Calculated properties

According to TASK on r2SCAN+rVV10 geometries, a shorted capacitor of polar (Pca21) Hf0.5Zr0.5O2 (001) between Ti-ended TiN(111) electrodes (8 cation planes thick, ordered alloy, rock-salt TiN strained to fit the film, abrupt single-domain model, polarization counted from cubic fluorite, with 1/2 O removed for each outermost cation at its top interface, polarized toward the top interface) (remark: not checked against measurements; the film became distorted at an interface; the reference film became distorted at an interface) has a shift of the top interface's electron barrier from the stoichiometric interface's of 0.12 eV.